Simulation summary

Within r²SCAN+rVV10, SnLiRbO2 in C2/m, monoclinic is found to have a formation energy of -1.7 eV/atom. Within r²SCAN, ordered GaSb0.125P0.875 in F-43m, cubic is found to have a formation energy of -0.4 eV/atom. Within r²SCAN+rVV10, TlRe6Se8Cl3 in P-1 is found to have a formation energy of -0.7 eV/atom. YbAgAl2 in R-3m was studied in r²SCAN, where its formation energy equals -0.4 eV/atom. Within r²SCAN+rVV10, AgSb3 in R-3m, rhombohedral is found to have a formation energy of 0.1 eV/atom. Ca2Pd2Ge in Fdd2 was studied in r²SCAN, where its formation energy equals -0.8 eV/atom. Cu2ThP2 in P-3m1, trigonal was studied in r²SCAN, where its formation energy equals -0.9 eV/atom. Within r²SCAN+rVV10, LaPtAu in Pmma is found to have a formation energy of -1.0 eV/atom. Within r²SCAN+U, V5Mn7O16 in P-1, triclinic is found to have a formation energy of -2.3 eV/atom. Bi in Fm-3m, cubic (spin-restricted) was studied in r²SCAN, where its formation energy equals 0.3 eV/atom. Zr3N2 in Fddd, orthorhombic was studied in r²SCAN+rVV10, where its formation energy equals -1.7 eV/atom. Pd13B2 in P-1, triclinic was studied in r²SCAN, where its formation energy equals -0.2 eV/atom. Within GGA-PBEsol, Ta11LiSi24 in C2, monoclinic is found to have a formation energy of -0.5 eV/atom. Within HSE, Ag2KSbS4 in I-42m, tetragonal is found to have a formation energy of -0.5 eV/atom. Cu3MnBr6O18 in P-1, triclinic was studied in r²SCAN, where its formation energy equals 0.0 eV/atom. Within r²SCAN, Mg2In2Te5 in C2 is found to have a formation energy of -0.7 eV/atom.